Calculations on a random substitutional alloy of GdSc0.5Ga0.5O3 (Pnma) with r2SCAN yield a mixing energy of 7.9 meV/atom, an interaction parameter of 0.157 eV per shared site, a net spin moment of 0.00 μB/atom, a density of 7.35 g/cm³ and a volume above Vegard's law of 0.1 %.

Calculations on a (010)-oriented Na2LiAlF6 surface (P2_1/c) (outermost layer F, subsurface F, from the bulk band edges) with r2SCAN yield an ionization potential of 9.76 eV.

With HSE06, we obtain for a vacancy of C next to a vacancy of C in C (Fd-3m) a binding energy (positive if they attract) (Fermi level at the valence band's top) of 2.98 eV, a binding energy (positive if they attract) (Fermi level at mid-gap) of 3.26 eV, a binding energy (positive if they attract) (Fermi level at the conduction band's bottom) of 1.81 eV and a binding energy (positive if they attract) (between neutral defects) of 3.75 eV.

With r2SCAN+rVV10 with HSE06 band edges, we obtain for Bi vacancy in Rb3Ac2BiS6 (C2/m) (in the growth that favours it most) a formation energy with Fermi level at valence band top (charge -3) of 7.12 eV.

With r2SCAN, we obtain for nickel diffusing interstitially in bulk 2H-MoS2 (P6_3/mmc) (neutral) a migration barrier (within the (0 0 1) plane) of 1.15 eV.

Calculations on ThPoO (P4/nmm) with r2SCAN+rVV10 yield a calculated layer band gap of 1.06 eV and a calculated layer band gap with spin-orbit coupling of 0.40 eV.

With r2SCAN+rVV10 with HSE06 band edges, we obtain for the point defect V_Te in Cu2Al2Te3Se (C2) (Wyckoff position 2a at (0, 0.74, 0), chemical potentials most favourable to the defect) (remark: further charges may be stable) a formation energy with Fermi level in mid gap of 2.82 eV.

Calculations on the point defect Ca_i in CaCN2 (R-3m) with HSE06 (remark: further charges may be stable) yield a transition level above valence band (+2/+1) of 2.66 eV, a transition level below conduction band (+2/+1) of 2.16 eV, a transition level above valence band (+1/0) of 3.20 eV and a transition level below conduction band (+1/0) of 1.62 eV.

With r2SCAN+U, we obtain for a (111)-oriented BaCaCrF7 surface (P2/c) (outermost layer 4 F, subsurface 3 F) a surface energy of 0.49 J/m².

With r2SCAN, we obtain for the (100) surface of BaPdSi3 (I4mm) (ending in BaPdSi3 over BaPdSi3) an outer atoms move out from slab middle (Ba) of 0.18 Å and an outer atoms move out from slab middle (Pd) of -0.21 Å.

Calculations on MgCdTe2 (Pmn2_1) with r2SCAN+rVV10 yield an energy of formation of -0.77 eV per atom.

With r2SCAN with HSE06 band edges, we obtain for the point defect Li_Cd in Cu2CdSiTe2S2 (Fmm2) (defect formation energy minimized over growth conditions) a formation energy with Fermi level in mid gap of -0.14 eV.